Crystal & Space group & System & Theory & Result \\
\hline
double perovskite BiYBa$_2$O$_6$ & Fm-3m & - & r2SCAN+rVV10 & magnetic moment 0.00 Bohr magnetons per atom \\
Zn$_2$SrN$_2$ & P-3m1 & (10-11) surface & r2SCAN meta-GGA & γ$_{surf}$ 0.71 J/m^2 \\